Sn₂GeSiO₈ (space group No. 156) was studied in PBEsol, where its harmonic mean of the directional hole effective masses equals 2.575 mₑ.
TiZrHf₂O₈ (space group No. 21) (ε_biax = +1.5% in the (001) plane) was studied in PBEsol (remark: doubtful), where its harmonic mean of the directional hole effective masses equals 1.998 mₑ.